Simulation summary

Q: What does r2SCAN+rVV10 give for hydroxylated (001)-oriented monoclinic HfO₂ with 7.6 bridging OH nm⁻², plus 0.9 adsorbed HF nm⁻² (1.05 nm² surface cell) (remark: from a provisional projection)?
A: The mean ICOHP in the starting surface of the oxygen–hafnium back bonds that remain intact, surface O subsequently bonded to 1 added H is -6.67 eV and the bond-averaged ICOHP for intact back bonds from surface O with 1 added H to neighboring Hf, after modification is -3.68 eV.